First-principles data

When La4Al2O (I4/mmm) is calculated with HSE06 hybrid DFT, the volume per atom is 29 A^3/atom.